First-principles data

Task: estimate the r²SCAN result for an O vacancy holding one H (charge 0; as H on metal; the missing O was bonded to 1 In, 2 Ga and 1 Zn; nearest metals Ga at 1.7 Å, In at 1.8 Å, Ga at 2.1 Å, Zn at 2.6 Å and Zn at 3.6 Å) in a-InGaZnO (In:Ga:Zn = 1:2:1) (remark: not checked against measurements; a learned potential made the glass; this form is never the stable one in HSE06).
Answer: RMS field spread σB of the whole In, Ga and H EPR hyperfine pattern about its center of gravity 152.0 mT, root-mean-square width of the entire electron spin resonance spectrum arising from indium, gallium and hydrogen hyperfine interactions (neglecting the nucleus that broadens it most) 57.9 mT and participation ratio P of the spin distribution (~170-atom cell, whole cell = 1) 0.052